Simulation summary

TiMoW4PtAl (Pm) | MACE-MPA-0 (machine-learned potential) | transverse speed of sound in a polycrystal 2.775 km/s | elastic Debye temperature 369.7 K
FeNiPt₅ (Imm2) | SevenNet-0 (machine-learned potential) | transverse speed of sound in a polycrystal 1.649 km/s | elastic Debye temperature 228.6 K
ordered Al₀.₇₅Ga₀.₂₅P₀.₇₅Sb₀.₂₅ (Amm2) | GFN1-xTB (tight binding) | transverse speed of sound in a polycrystal 3.106 km/s | elastic Debye temperature 365.9 K
MnNiP (P4/nmm) | DFT-PBEsol | transverse speed of sound in a polycrystal 3.652 km/s | elastic Debye temperature 546.4 K
VCo₄Ni (C2/m) | SevenNet-0 (machine-learned potential) | transverse speed of sound in a polycrystal 2.565 km/s | elastic Debye temperature 388.0 K
SrZrSb₂O₈ (Cmmm) | DFT-PBEsol | transverse speed of sound in a polycrystal 3.561 km/s | elastic Debye temperature 499.8 K
ordered CsPbI₀.₅Br₂.₅ (Cm) | DFT-PBEsol | transverse speed of sound in a polycrystal 1.124 km/s | elastic Debye temperature 111.0 K
TaW₃B₄ (Cm) | MACE-MPA-0 (machine-learned potential) | transverse speed of sound in a polycrystal 3.598 km/s | elastic Debye temperature 541.6 K
Hf₃TaMn₄ (P4/mmm) | DFT-PBEsol | transverse speed of sound in a polycrystal 2.494 km/s | elastic Debye temperature 337.7 K
Cs₄CuAg₃O₄ (Fmm2) | MACE-MPA-0 (machine-learned potential) | transverse speed of sound in a polycrystal 1.215 km/s | elastic Debye temperature 134.7 K
Pd₂NiPt₃Si₄ (Amm2) | DFT-r2SCAN | transverse speed of sound in a polycrystal 1.923 km/s | elastic Debye temperature 270.1 K
ordered Hf₀.₅Zr₁.₅Al (P3̄m1) | DFT-r2SCAN | transverse speed of sound in a polycrystal 2.970 km/s | elastic Debye temperature 360.3 K
Hf₃Cu₄SiGe (P6̄) | PET-MAD-S 1.6 (machine-learned potential) | transverse speed of sound in a polycrystal 2.679 km/s | elastic Debye temperature 358.8 K
Zn3Cd2S4Se (P1) | Stillinger-Weber (force field) | transverse speed of sound in a polycrystal 2.753 km/s | elastic Debye temperature 324.4 K
BaScIrO6 (P312) | DFT-PBEsol | transverse speed of sound in a polycrystal 2.325 km/s | elastic Debye temperature 313.0 K
BaSr₃Pd₂Au (R3m) | PET-OMAD-S (machine-learned potential) | transverse speed of sound in a polycrystal 1.521 km/s | elastic Debye temperature 162.9 K